When Co substituting for Rh in Mn3Rh2Se8 (C2/m) (1 in 4) is calculated with r²SCAN (remark: not the ground state), the lattice constant a is 12.54 Å, the unit-cell parameter b is 7.244 Å, the lattice parameter c is 6.523 Å, the average bond length at the dopant site (6 nearest neighbors) is 2.432 Å and the volume change per atom is -1.398 %.
When MgRh3Zn2O8 (R-3m) is calculated with r²SCAN, the lattice constant a is 6.054 Å and the lattice parameter c is 14.32 Å.
We ran r²SCAN on tetragonal Sc2AgGa2 intermetallic (P4/mbm, no. 127) and found that its lattice constant a is 6.754 Å and its lattice parameter c is 4.132 Å.
When tetragonal Zn2SnSiP4 (I-4, no. 82) is calculated with r²SCAN, the lattice constant a is 5.514 Å and the lattice parameter c is 10.89 Å.
When rhombohedral potassium scandium thallium iodide (K2ScTlI6) (R3, no. 146) is calculated with PBEsol, the lattice constant a is 8.427 Å and the lattice parameter c is 20.97 Å.
We ran PBEsol on Sc substituting for Ba (site 2 of 3) in Ba3SrRu4O12 (Pm) (1 in 6) and found that its lattice constant a is 5.571 Å, its unit-cell parameter b is 7.884 Å, its lattice parameter c is 5.607 Å and its volume change per atom is -1.035 %.
When Mn substituting for Ru in CsCl-type RuSi (Pm-3m) (1 in 16) is calculated with r²SCAN, the lattice constant a is 2.904 Å, the average bond length at the dopant site (8 nearest neighbors) is 2.449 Å and the volume change per atom is -0.996 %.
When the point defect Re_Zr in hexagonal zirconium oxide (Zr3O) (P6_322, no. 182) (substitution level 1/18) is calculated with r²SCAN, the lattice constant a is 5.617 Å, the lattice parameter c is 5.166 Å and the volume change per atom is -2.284 %.